Computed values

a free-standing (111) film of 5 cation layers cut from cubic P-43m ZrO2, with 2 H2O taken up on each face per 45 Å² cell | r2SCAN+rVV10 (remark: not checked against measurements; the film left that phase as it relaxed, and what it became depends on the search; sensitive to the arrangement of H; the k-mesh can miss a band edge) | ionisation energy (face with the higher vacuum level) 6.82 eV | ionisation energy (face with the lower vacuum level) 6.59 eV | electron affinity (face with the higher vacuum level) 2.22 eV | electron affinity (face with the lower vacuum level) 1.99 eV | calculated band gap (counting any surface states) 4.60 eV
a free-standing (110) film of 8 cation layers cut from monoclinic (P21/c) Hf0.5Zr0.5O2, Hf and Zr in alternate planes, at -3% biaxial strain, bare | r2SCAN+rVV10 (remark: the same calculation in HSE06 missed its lab check; the k-mesh can miss a band edge) | ionisation energy (from the bulk band edge, face with the higher vacuum level) 6.39 eV | ionisation energy (from the bulk band edge, face with the lower vacuum level) 6.33 eV
substrate-free HfO$_2$ film 6 cation layers thick, cut parallel to the (100) plane of the antipolar Pbca crystal, planes indexed in a 10.0 Å × 5.2 Å × 5.0 Å cell, peroxide-type O adatom coverage of 2 per 26 Å² cell on each face | r2SCAN+rVV10 (remark: the same calculation in HSE06 missed its lab check; the k-mesh can miss a band edge) | ionisation energy (from the bulk band edge, face with the higher vacuum level) 9.71 eV | ionisation energy (from the bulk band edge, face with the lower vacuum level) 8.39 eV